Calculated properties

[transition-state theory on r2SCAN-D4//PBE0-D3(BJ)] gas-phase reaction Ir(allyl)(C2H4)2 + NH3 → Ir(NH2)(C2H4)2 + propene (remark: not checked against measurements; the saddle lies below the separated products; the barrier from the reactants' complex may be much higher): log10 of the pseudo-first-order rate coefficient (s⁻¹) at 200 °C under 100 Pa of the co-reactant = -9.9, log10 of the pseudo-first-order rate coefficient (s⁻¹) at 300 °C under 100 Pa of the co-reactant = -7.9, log10 of the pseudo-first-order rate coefficient (s⁻¹) at 400 °C under 100 Pa of the co-reactant = -6.5
[transition-state theory on r2SCAN-D4//PBE0-D3(BJ)] the gas-phase reaction MoO2Br2 + SiH4 → MoO2HBr + SiH3Br (remark: not checked against measurements): log10 of the pseudo-first-order rate coefficient (s⁻¹) at 200 °C under 100 Pa of the co-reactant = -9.1, log10 of the pseudo-first-order rate coefficient (s⁻¹) at 300 °C under 100 Pa of the co-reactant = -7.0, log10 of the pseudo-first-order rate coefficient (s⁻¹) at 400 °C under 100 Pa of the co-reactant = -5.5
[transition-state theory on ωB97M-V//PBE0-D3(BJ)] gas-phase reaction Nb(OEt)5 + SiH4 → NbH(OEt)4 + SiH3(OEt) (remark: not checked against measurements; the saddle lies below the separated products; a lower saddle may have been missed): log10 of the pseudo-first-order rate coefficient (s⁻¹) at 200 °C under 100 Pa of the co-reactant = -1.5, log10 of the pseudo-first-order rate coefficient (s⁻¹) at 300 °C under 100 Pa of the co-reactant = -0.9, log10 of the pseudo-first-order rate coefficient (s⁻¹) at 400 °C under 100 Pa of the co-reactant = -0.5
[transition-state theory on ωB97M(2)//PBE0-D3(BJ)] gas-phase reaction As(OEt)3 + HF → AsF(OEt)2 + EtOH (remark: not checked against measurements; the barrier from the reactants' complex may be much higher): log10 of the pseudo-first-order rate coefficient (s⁻¹) at 200 °C under 100 Pa of the co-reactant = -3.8, log10 of the pseudo-first-order rate coefficient (s⁻¹) at 300 °C under 100 Pa of the co-reactant = -2.7, log10 of the pseudo-first-order rate coefficient (s⁻¹) at 400 °C under 100 Pa of the co-reactant = -2.0